First-principles data

Ir(111) with a quarter monolayer of O adsorbed at fcc hollows in a (2×2) pattern, Cl atom (bonded to Ta, and to Ir of the surface; one of 2 alike) of intact adsorbed TaCl5, adsorption density 0.98 nm⁻² by r2SCAN ΔSCF on r2SCAN+rVV10 geometries (remark: not checked against measurements; at best metastable, as a reacted form is lower; a bond of the surface opens) => Cl 2p3/2 CLS w.r.t. Ta-bound Cl in TaCl5(g) (heavy-neighbour distance 2.32 Å, adsorbate-free surface WF added) -1.98 eV, initial-state part of the Cl 2p3/2 shift (relative to Cl bonded to Ta in gaseous TaCl5, 2.32 Å from its heavy neighbour, after adding the adsorbate-free surface's work function) 0.36 eV, final-state (screening) part of the Cl 2p3/2 shift (relative to Cl bonded to Ta in gaseous TaCl5, 2.32 Å from its heavy neighbour, after adding the adsorbate-free surface's work function) -2.34 eV
gaseous SnMeEt, name: ethyl(methyl)tin by ωB97M-V without VV10//ωB97X-D3(BJ) (remark: not checked against measurements) => mean electronic polarisability at zero frequency 13.1 Å³
Hf2Si [I4/mcm, #140], C interstitial by RPBE (remark: not checked against measurements) => formation energy above that of the most favorable C site, at the Hf-rich extreme where the formation energy of a native defect falls to zero 1.72 eV, formation energy above that of the most favorable C site, at the Si-rich extreme where the formation energy of a native defect falls to zero 0.00 eV, formation energy relative to the most stable C site, at the midpoint of the chemical potential range 0.00 eV
subsurface C migration toward the (10-10) surface of Ru, C areal density 1.4 nm⁻², from the energetically preferred site 2.15–4.3 Å below the surface to that in the top 2.15 Å by r2SCAN+rVV10 on rescaled rev-vdW-DF2 geometries => overall energy barrier without zero-point correction 1.62 eV
unimolecular decomposition of MoH(CO)5(g) to Mo(CO)5(g) and H(g) by PBE0-D3(BJ)//ωB97X-D3(BJ) (remark: not checked against measurements) => bond dissociation energy at 0 K 1.49 eV
post-reactive complex for SnCl2 + Si2H6 → Sn(SiH3)Cl + SiH3Cl (silylation, gas phase), spin-zero state by r2SCAN-D4//ωB97X-D3(BJ) (remark: not checked against measurements) => relative enthalpy ΔH at 298 K (isolated reactants taken as zero) 18.9 kJ/mol
Au2Si2Y [I4/mmm, #139], at the r2SCAN equilibrium geometry by r²SCAN => ballistic conductance per unit area across the (001) plane 0.439 ×10¹⁵ S/m², ballistic conductance per unit area across the (100) plane 0.422 ×10¹⁵ S/m², ballistic conductance per unit area across the (110) plane 0.414 ×10¹⁵ S/m², ballistic conductance per unit area across the (101) plane 0.433 ×10¹⁵ S/m², ballistic conductance per unit area across the (111) plane 0.421 ×10¹⁵ S/m²
bare Si(100), with buckled dimers (p(2×2)), band of the torsion of CH3 bonded to N (one mode per cell) at the reacting site after the step Hf(NEtMe)4 → Hf(NEtMe)3* + NEtMe*, 1.2 nm² cell by r2SCAN+rVV10 (remark: the product may have lower forms) => relative contribution of the named vibration to the band 73 %